DFT results

We ran r²SCAN ΔSCF on r²SCAN+rVV10 geometries on a surface Hf atom (bonded to 4 O, and to O of the adsorbate; 0.8 Å below the adsorbate-free surface's top heavy atom) beside intact adsorbed HCOOH on pristine monoclinic HfO2(001) (coverage 0.95 × 10¹⁴ cm⁻²) (remark: its lab check passed, but had no case like this; the surface is metastable, as it has a lower form; at best metastable, as a reacted form is lower; a bond of the surface opens; less sure for a transition metal in a compound) and found that its Hf 4f7/2 binding energy shift relative to the substrate peak is -0.15 eV, its initial-state Hf 4f7/2 chemical shift referenced to the substrate signal is -0.45 eV and its final-state component of the Hf 4f7/2 CLS (referenced to the substrate line) is 0.30 eV.